{"formula": "tetragonal Nb₃B₂", "sg": "P4/mbm", "xc": "rev-vdW-DF2", "density of states within about 0.4 eV of the Fermi level [states/eV per atom]": 0.320}
{"formula": "monoclinic MnRu₁₅Si₈", "sg": "Cm", "xc": "PBEsol", "lattice constant a [Å]": 10.49, "lattice constant b [Å]": 7.944, "lattice constant c [Å]": 9.016}
{"formula": "orthorhombic Cd₂Zn₂S₃Se", "sg": "Fmm2", "case": "substitutional tellurium impurity at the sulfur site (site 2 of 2), site fraction 1/12", "xc": "LDA", "theoretical widest gap near the Fermi level [eV]": 0.668, "theoretical gap between filled and empty levels [eV]": 0.668}
{"formula": "CdZn2Se3", "sg": "P21/m", "case": "sheet, 2 layers", "xc": "rVV10", "theoretical band gap [eV]": 1.50}
{"formula": "CrCo3", "sg": "P63/mmc", "case": "(0001) surface, 3.9 Å film", "xc": "LDA+SOC", "remark": "doubtful", "density of states within about 0.2 eV of the Fermi level [states/eV per atom]": 1.269, "largest spin moment on one atom [μB]": 1.270, "largest orbital moment on one atom, in size [μB]": 0.049}
{"formula": "tetragonal Si₇C", "sg": "I4̄2m", "case": "(100) surface, film thickness 7.8 Å", "xc": "PBEsol", "surface energy [J/m2]": 1.71}
{"formula": "MgPt5Ga", "sg": "P4/mmm", "case": "neutral B interstitial, 28-atom cell", "xc": "HSE06", "density of states within about 0.4 eV of the Fermi level [states/eV per atom]": 0.470}
{"formula": "ScSbO4", "sg": "P21/c", "case": "(001) surface, 10.5 Å film", "xc": "PBEsol", "surface energy [J/m2]": 1.41}
{"formula": "tetragonal ordered Sr₀.₅Ca₁.₅Zn", "sg": "P4mm", "xc": "PBEsol+D3(BJ)", "density of states within about 0.4 eV of the Fermi level [states/eV per atom]": 0.853}
{"formula": "trigonal Cu₂SnBi", "sg": "P3̄m1", "case": "(101̄0) surface, film thickness 3.7 Å", "xc": "SOGGA", "density of states within about 0.2 eV of the Fermi level [states/eV per atom]": 0.483}
{"formula": "trigonal Zr₄Sb₂AsP", "sg": "P3̄m1", "case": "(112̄0) surface, film thickness 9.6 Å", "xc": "HSEsol", "remark": "doubtful: it includes the strain energy of another functional's geometry", "surface energy [J/m2]": 1.73}
{"formula": "tetragonal Zr₂Cu₂GeSiAs₂", "sg": "P4̄m2", "xc": "SOGGA11", "density of states within about 0.4 eV of the Fermi level [states/eV per atom]": 0.201}
{"formula": "tetragonal Ca₂OPo", "sg": "P4/nmm", "xc": "PET-MAD-S 1.6 (machine-learned potential)", "volume [Å³/atom]": 23.7}
{"formula": "tetragonal MnHgC₄N₄S₄", "sg": "I4̄", "case": "substitutional arsenic impurity at the sulfur site, site fraction 1/8", "xc": "r2SCAN", "lattice constant a [Å]": 11.36, "lattice constant c [Å]": 4.549, "mean distance from the doped site to its nearest neighbour [Å]": 1.882, "change in volume per atom [%]": 2.997}
{"formula": "Y5CS5", "sg": "C2/m", "case": "(100) surface, 11.5 Å film", "xc": "HSE06", "density of states within about 0.2 eV of the Fermi level [states/eV per atom]": 0.182}
{"formula": "La2Pd2In", "sg": "P4/mbm", "case": "neutral Pd-on-In antisite, 30-atom cell, from the pure elements", "xc": "vdW-DF", "remark": "doubtful: it includes the strain energy of another functional's geometry", "defect formation energy [eV]": -0.22}
{"formula": "tetragonal MnNi₂Al₃", "sg": "P4/mmm", "case": "substitutional thallium impurity at the aluminum site (13-fold site), site fraction 1/12", "xc": "rev-vdW-DF2", "density of states within about 0.4 eV of the Fermi level [states/eV per atom]": 0.494, "spin polarisation near the Fermi level [%]": -5.55, "net spin moment of the cell [μB]": 9.617, "largest spin moment on one atom [μB]": 2.480}
{"formula": "cubic TiNbMoCo", "sg": "F4̄3m", "xc": "MS-B86bl", "density of states within about 0.4 eV of the Fermi level [states/eV per atom]": 0.662}
{"formula": "HfCoSi3", "sg": "Cmmm", "case": "(100) surface, 7.6 Å film", "xc": "HISS", "remark": "doubtful: it includes the strain energy of another functional's geometry", "surface energy [J/m2]": 2.19}
{"formula": "rhombohedral NaBa₃TaO₆", "sg": "R3̄c", "case": "substitutional hafnium impurity at the tantalum site, site fraction 1/4", "xc": "PBEsol", "substitution energy [eV]": 1.49}
{"formula": "tetragonal NbV₃Cr₂Co₂", "sg": "I4mm", "xc": "PET-OMat-S (machine-learned potential)", "bulk modulus [GPa]": 193}
{"formula": "tetragonal Sc₃Ru₂Cu", "sg": "P4/mmm", "case": "(110) surface, film thickness 6.8 Å", "xc": "PBEsol", "work function [eV]": 4.13}
{"formula": "Pd2Au3Sn2", "sg": "C2/m", "case": "(010) surface, 3.5 Å film", "xc": "PBEsol", "remark": "doubtful", "density of states within about 0.2 eV of the Fermi level [states/eV per atom]": 0.454}
{"formula": "tetragonal RuPt₈", "sg": "I4/mmm", "case": "(110) surface, film thickness 17.6 Å", "xc": "GAM", "density of states within about 0.2 eV of the Fermi level [states/eV per atom]": 1.916}